Calculated properties

Task: estimate the r2SCAN+rVV10 result for a surface Al atom (bonded to 8 Al, and to F of the adsorbate; 0.4 Å above the adsorbate-free surface's top heavy atom) beside reacted NF3 (split into N (on Al) and 3 × F (on Al)) on bare Al(111) (coverage 0.91 per nm²) (remark: other products may be lower).
Answer: d_min(Al–Al) 2.62 Å, d_max(Al–Al) 2.95 Å and surface–adsorbate Al–F bond length 1.83 Å